First-principles data

* BaRuP (P4/nmm), in the SrRuP lattice: DFT-r2SCAN c-axis resistivity–mean free path product 22.06 10⁻¹⁶ Ω m²
* monoclinic HfO2 (P21/c), at 4 GPa: DFT-PBEsol (remark: without LO-TO splitting) highest optical phonon frequency at Γ 777 1/cm [observed: HfO2 (monoclinic, P21/c) at ambient pressure: highest zone-centre phonon = 774 cm⁻¹ (highest Raman-active mode, Raman spectroscopy)]
* SnTaNbS6 (Cm): DFT-r2SCAN heat of formation -0.84 eV atom⁻¹
* AlSbSiS (P3m1): MACE-MPA-0+D3(BJ) (machine-learned potential) bulk modulus B 33 GPa